Computed values

Compound; Space group; System; Theory; Remark; Result
clean AlN(10-10); -; "surface N atom (bonded to 3 Al, and to Hf of the adsorbate; level with the adsorbate-free surface's top heavy atom) beside intact adsorbed Hf(NMe2)4, coverage 0.59 per nm²"; PBEsol ΔSCF on r²SCAN+rVV10 geometries; "its lab check passed, but had no case like this; partly dissociated, with a bond stretched by over 18%"; "N 1s core-level binding energy (CLBE, from the surface's pre-adsorption vacuum level, aligned to one measured peak) 401.14 eV; N 1s BE shift from the substrate signal -0.21 eV"
bilayer of GaSe-type Ga2SSe (S-Ga-Ga-Se from the bottom) on HfS2 in AbC BccB stacking; -; sites lettered from the bottom, anions in capitals, strained to a common lattice; optB86b-vdW; not checked against measurements; "potential step ΔV (upper minus lower vacuum) 255.2 mV; interlayer shear phonon frequency with the layers treated as rigid 12.1 cm⁻¹; LB mode frequency (rigid-layer approximation) 29.1 cm⁻¹"
GaAs; -; Mg substituting for Ga next to O substituting for As, charge -2, Cs symmetry, local vibrational mode: the 2nd highest of 3, shared by the defect's O and Mg; RPBE at r²SCAN's lattice; -; harmonic frequency calculated in the 64-atom host supercell with one k-point 485 cm⁻¹
Ge•(Si₂Ge) dangling bond near the relaxed Si0.5Ge0.5(001)/SiO2 boundary; -; 1.4 Å into the Si0.5Ge0.5 from interface 1, total charge +1, reaction: Ge-H + H on an anion → bare Ge + H2; HISS; "one path at one site in one model; the same calculation in HSE06 missed its lab check"; reverse energy barrier 0.42 eV
amorphous multicomponent oxide with In, Ga and Zn cations in a mole ratio of 1:3:2; -; "O atom (bonded to 1 In and 3 Zn; 2.80 Å from the defect) at an O vacancy holding two H (charge 0; as two H on metals; the missing O was bonded to 1 Ga and 3 Zn; nearest metals Zn at 1.7 Å, Zn at 2.0 Å, Ga at 2.3 Å, Zn at 2.9 Å and Ga at 3.2 Å)"; r²SCAN; "not checked against measurements; a learned potential made the glass; with the core hole its sign may differ"; "initial-state O 1s core-level binding energy shift relative to the O average in the defect-free film -0.35 eV; initial-state contribution to the O 1s binding energy shift, referenced to the same atom with no defect present -0.22 eV"
Ni; Fm-3m, No. 225; I interstitial, ferromagnetic, I takes a site of Ni and pushes that atom out, under 1 bar of I2, if no compound forms; r²SCAN on rescaled RPBE geometries; "not checked against measurements; the lowest interstitial has a host atom off its site, which may take a high barrier to reach; in the undisturbed crystal it would dissolve less, bind to vacancies more strongly and perhaps move faster; the small cell strains the interstitial, raising its energy; this functional tends to overestimate metals' moments"; "log10 of the equilibrium concentration of dissolved I in atoms per host atom at 100 °C -108.4; log10 of the equilibrium concentration of dissolved I in atoms per host atom at 400 °C -61.5; log10 of the equilibrium concentration of dissolved I in atoms per host atom at 800 °C -39.7"
fluorite CaF2; -; F self-interstitial, net spin 0 μB at charge +1 and 1 μB at charge 0; HISS; "the spin is unsure; may be a broken-symmetry spin state; such values missed their lab check"; "E_em for electron capture at q = +1 (vertical, if radiative) 6.17 eV; E_opt (vertical), hole photoionization to the valence band from charge +1 4.43 eV"
tetragonal SrTiO3; -; Os substituting for Ti, net spin 3 μB at charge +1 and 2 μB at charge 0; HSE; "depends on the cell's size; may include a distortion of the host itself; such values missed their lab check"; emission linewidth at 0 K for hole capture by the 0 charge state 0.54 eV
amorphous SiO2 with 1.4 free OH per nm²; -; reaction Si* + 4 Hhfac(g) → Si vacancy holding 4 H + Si(hfac)4(g) at a top Si atom (originally bonded to 4 O), 1.45 nm² cell; ωB97M-V//r²SCAN+rVV10; "r2SCAN+rVV10 missed its lab check on which materials etch; a state may be metastable; another Si also takes a fifth neighbour, which the equation doesn't show; one patch of a glass that a learned potential made; the site is in a strained three-membered ring; the surface is metastable, as it has a lower form"; overall reaction energy, normalised to the number of atoms removed -1.66 eV
bare NiSi(010), in the setting Pnma, whose b is the shortest axis; -; "F atom (bonded to Si; one of 2 alike) of intact adsorbed SiF2, coverage 0.89 per nm²"; RPBE ΔSCF on r²SCAN+rVV10 geometries; "its lab check passed, but had no case like this; the thin slab distorts; the surface is metastable, as it has a lower form; at best metastable, as a reacted form is lower"; F 1s core-level binding energy relative to E_F (calibrated against one experimental peak) 685.56 eV
H-MoTe2 (one layer) over a polar α-In2Se3-prototype Ga2Te3 monolayer; -; 2×2 on √3×√3 cells, rotated by 30°, the polar layer strained to fit, the polar layer's dipole towards H-MoTe2, which lies on its fourfold side; rev-vdW-DF2; "not checked against measurements; rough, as the gap is nearly or fully closed; sensitive to the choice of valence shells"; "interlayer binding energy 15.60 meV/Å^2; perpendicular distance between facing atomic planes of neighbouring layers 3.760 Å"
gas-phase ion-pair formation e⁻ + SbCl2(NMe2) → SbCl2⁻ + NMe2⁺ (rearranged) + e⁻; -; -; r²SCAN-D4//ωB97X-D3(BJ); "not checked against measurements; a ground state's spin is unsure"; thermochemical onset at 0 K 6.43 eV
H-terminated Si(110) (one H per surface Si atom); -; ordered monolayer of the alkene C6H12 (Si-H* + R-CH=CH2 → Si-CH2CH2R*, R = butyl); optB88-vdW on rev-vdW-DF2 geometries; "not checked against measurements; a small difference, which magnifies errors"; reaction energy per additional molecule as coverage goes from 3.19 to 4.79 nm⁻² (negative if favourable) -1.9 eV
La2Si2O7 (amorphous); -; reaction La-O + H2S → La-SH + H-O of one molecule with one La-O bond, at one 2.64 Å bond picked for a low transition state and for a low product, with the attacked La bonded to 9 O, and the leaving O to 3 La at angles of 95° and 138° to the bond; transition-state theory on r²SCAN+rVV10; "not checked against measurements; a learned potential made the glass; other bonds change too; the search is unsure in glasses with a metal; the attacked bond doesn't fully break; no tunnelling or back reaction"; "lg k at 400 °C (rate constant k in s⁻¹, reactant molecule already beside the bond) 11.6; log10 per-bond rate (s⁻¹, equilibrated with 1 bar of gas, 400 °C) 7.5; lg k at 900 °C (rate constant k in s⁻¹, reactant molecule already beside the bond) 12.2; log10 per-bond rate (s⁻¹, equilibrated with 1 bar of gas, 900 °C) 6.4"
(100) surface of Si0.5Ge0.5 with each dimer capped by OH at silicon and H at germanium, the groups alternating sides along the row; -; "surface O atom (bonded to H, Si and Ge; 1.4 Å below the adsorbate-free surface's top heavy atom) beside intact adsorbed RuO4, coverage 0.82 per nm²"; r²SCAN+rVV10; "one random arrangement of the alloy; at best metastable, as a reacted form is lower; a bond of the surface opens"; "O–H bond length 0.97 Å; O–Si bond length 1.77 Å; O–Ge bond length 2.01 Å"
TiTaN2; I4_1/amd, No. 141; H at a vacancy trap on the Ti sublattice, H next to 1 N, host N displaced off the lattice sites, including the vacancy's formation, H taken from H2 gas, removed Ti referred to the pure element; PBEsol on rescaled r²SCAN geometries; "not checked against measurements; the real crystal is probably full of vacancies, unlike this ideal one"; "heat of solution without zero-point correction 2.92 eV; ΔE_sol (with r2SCAN ZPE correction) 3.13 eV"
clean GaN(10-10) under −1.5% biaxial strain; -; "reaction NH3(g) → NH2* + H* (dissociative adsorption; NH2 goes to the Ga atom and H to the N atom) at two bonded surface atoms (bare Ga and bare N), 1.28 nm² cell"; ωB97M-V//r²SCAN+rVV10; not checked against measurements; "E_ads before reaction (negative = bound) -1.67 eV; energy of the product at the best site found, relative to the separated reactants -2.23 eV"
the reaction Hf(CH3O)(MeCp)* → Hf(MeCp)* + CH3O* on Si-terminated HfSi(210) (axes b < c < a); -; -; rev-vdW-DF2; this method missed its lab check; activation barrier relative to the adsorbed reactant 1.70 eV
the reaction N2H4* → NH2NH* + H* on Ru(10-15) precovered with 5.9 C2H5 per nm²; -; 1.35 nm² cell; rev-vdW-DF2; "not checked against measurements; the layer rearranges into a lower form than its reference; the layer rearranges into a higher form than its reference, and a lower one may exist; the layer has a lower arrangement that the search missed; the search may have missed a lower arrangement of the layer"; ΔE_rxn (species adsorbed separately) -0.64 eV
clean NiAl(110) surface; -; ordered monolayer of the phosphonic acid C7H9O3P (R-PO(OH)2 → RPO3H* + ½ H2, R = benzyl), 3.46 molecules per nm², 2 per cell; BEEF-vdW on rev-vdW-DF2 geometries; not checked against measurements; "reaction energy per molecule relative to the uncoated surface and gas-phase molecules (negative = favorable) -2.35 eV; surface work function prior to functionalisation 4.91 eV"
dissociation of adsorbed SiCl2I to adsorbed SiClI and Cl on Sc/Si-terminated ScSi(010) (unit cell with c < a < b); -; -; harmonic transition-state theory on rev-vdW-DF2; this method missed its lab check on barriers; "log10 of the forward rate coefficient in s⁻¹ at 200 °C 11.5; log10 of the forward rate coefficient in s⁻¹ at 300 °C 11.7; log10 of the forward rate coefficient in s⁻¹ at 400 °C 11.9; log10 k_b (s⁻¹ per site, unit coverages) at 300 °C 3.9"
BAs; F-43m, No. 216; in tension along [221], other stresses relaxed; r²SCAN; -; lowest phonon frequency at 15% tensile strain (small-supercell wavevectors, translational modes excluded, negative if imaginary) 4.17 THz
hydroxylated monoclinic ZrO2(001) surface with a bridging OH density of 7.5 nm⁻²; -; "reaction O-H* + O-Hf(C5H5)(NMe2)2* → (O)2Hf(C5H5)(NMe2)* + HNMe2 (later ligand exchange; following O-H* + HfCp(NMe2)3 → O-Hf(C5H5)(NMe2)2* + HNMe2; the grafted Hf is bonded to two O and one OH of the surface), 1.07 nm² cell"; rev-vdW-DF2//r²SCAN+rVV10; "r2SCAN+rVV10 missed its lab check on barriers; the path ends above the lowest product, and the step's own rise may be far lower"; overall activation energy, largest rise from any state to a later one, with desorption included 0.79 eV
atomic H adsorbed on Si-terminated C54-TiSi2(111) precovered with 1.7 C6H6 per nm²; -; 1.82 nm² cell; RPBE//rev-vdW-DF2; "the same calculation in rev-vdW-DF2 missed its lab check on clean surfaces; the clean surface's cell may differ in width"; adsorption energy relative to that on the clean surface (positive = destabilized) -0.07 eV
amorphous oxide of Ga and Zn in the atomic ratio 1:2; -; "Zn atom (with a share of the trapped electrons; neighbours O at 1.94 and 1.97 Å; nearest metal Zn at 2.37 Å; 2.89 Å from the defect) at interstitial H (charge -1; as a hydroxyl; nearest metals Ga at 2.4 Å, Zn at 2.4 Å, Zn at 2.5 Å, Zn at 2.6 Å and Zn at 2.7 Å)"; r²SCAN; "not checked against measurements; a learned potential made the glass; metals trap two of the electrons, and in HSE06 such forms are almost never as stable as charge +1; without the cell's charged background, about 0.2 eV higher per unit of positive charge; with the core hole its sign may differ"; "initial-state Zn 1s core-level binding energy shift relative to the Zn average in the defect-free film 0.77 eV; initial-state contribution to the Zn 1s binding energy shift, referenced to the same atom with no defect present 0.26 eV"
clean niobium (110) surface; -; ordered monolayer of the thiol C4H10S (R-SH → RS* + ½ H2, R = butyl), 5.21 molecules per nm², 2 per cell; rev-vdW-DF2; this kind of calculation missed its lab check; coating thickness t (highest atom of the surface before coating to highest atom of the monolayer, H ignored) 6.5 Å
the aqueous equilibrium [Pb(C3H3O4)(H2O)3]⁺ ⇌ [Pb(C3H2O4)(H2O)3] + H⁺; -; ligand, in any protonation state: malonate; r²SCAN-D4/SMD//B3LYP-D4 with no outer waters and a literature proton hydration energy; "the same calculation in ωB97M-V/SMD missed its lab check; the method's mean absolute error on like measurements is 4.0 log units"; dissociation constant (pKa, 25 °C) 3.4
atomic N adsorbed on Pt(111), with a quarter layer of O in fcc hollows (2×2); -; coverage 0.94 per nm²; r²SCAN+rVV10; "the program warned about an electronic state; a lower site may have been missed; at best metastable, as a reacted form is lower in r2SCAN+rVV10; a bond of the surface opens"; "distortion energy of the surface on adsorption 2.43 eV; adsorbate-surface interaction energy E_int at the adsorbed geometry -6.38 eV; ΔE_c,nl on adsorption (nonlocal dispersion term) -0.10 eV; ΔZPE_ads 0.11 eV; maximum harmonic frequency of the adsorbate 1263 cm⁻¹"
Li/Ta co-doped rocksalt GaN with 12.5% Li and 12.5% Ta on the cation sites; -; stress-free, one quasi-random Ga36Li6Ta6N48 cell; DFT-LDA; the same calculation in r2SCAN+rVV10 missed its lab check; relative energy with respect to the wurtzite phase 349.6 meV per formula unit
amorphous In-Zn oxide (In:Zn = 2:1); -; O atom (neighbours In at 2.17 Å (which has 5 O), In at 2.18 Å (6 O), In at 2.20 Å (6 O), In at 2.26 Å (6 O)), defect-free, quenched sample 4, 1 eV broadening, energy scale calibrated to ZnO's measured peak; r²SCAN with half a core hole; "not checked against measurements; a learned potential made the glass"; "peak absorption cross section at the oxygen K edge (1st peak out of 3) 1.06 Mb; σ_peak (O K-edge, 2nd of 3 peaks) 0.99 Mb; oxygen K-edge X-ray absorption cross section at peak 3 of 3 0.40 Mb"
4H-SiC; P6_3mc, No. 186; C-on-Si antisite defect next to a C-on-Si antisite defect, in its lowest form at each charge; HSE; not checked against measurements; "lowest principal value of the elastic dipole tensor for q = +2, E_F = E_VBM (positive = expansive) -34.0 eV; middle principal elastic dipole moment at charge +2, Fermi level at VBM (sign convention: positive expands the crystal) -24.4 eV; largest principal value of the elastic dipole tensor in charge state +2 with the Fermi level at the VBM (positive for lattice expansion) -7.5 eV"
ordered Hf0.5Zr0.5O2; Pc, No. 7; Y substituting for Hf next to Y substituting for Zr, polar orthorhombic phase, Hf and Zr in alternate (001) planes, charge -1, spin 1/2, about C1 symmetry; DD-PBE0 on HSE06 geometries; this charge is never the stable one; "total spin population on the Hf atoms -0.03 electrons; total spin population on the O atoms 1.04 electrons; total spin population on the Y atoms 0.00 electrons; total spin population on the Zr atoms -0.01 electrons"